Simulation summary

Compound, System, Functional, Remark, Result
M-phase (P21/c) HfO₂ (1̄01) film with 8 layers of metal ions and vacuum on both sides, with 5 adsorbed H₂O per face in a 35 Å² surface unit cell, one-shot HSE06 on r2SCAN+rVV10 orbitals and geometries, this method missed its lab check; some molecules are loosely bound and turn easily; sensitive to the arrangement of H; the k-mesh can miss a band edge, E_vac − E_VBM(bulk) on the side with the higher vacuum level 6.81 eV; ionisation potential from the bulk valence band maximum at the lower-vacuum-level face 6.70 eV
"freestanding (001)-oriented ZrO₂ thin film 4 cation layers thick, cut from the ferroelectric orthorhombic Pca2_1 phase", "after in-plane cell relaxation, using pre-relaxation areas, no surface passivation, c as polar axis, P+ and P− faces as cut", one-shot HSE06 on r2SCAN+rVV10 orbitals and geometries, "not checked against measurements; the film left that phase as it relaxed, and what it became depends on the search; the k-mesh can miss a band edge", ionization energy at the positive polar face 9.14 eV; ionization energy of the negative polar surface 9.14 eV; P+ surface electron affinity 3.18 eV; electron affinity (EA) on the face with negative polarisation charge 3.18 eV; computed band gap Eg (counting any surface states) 5.97 eV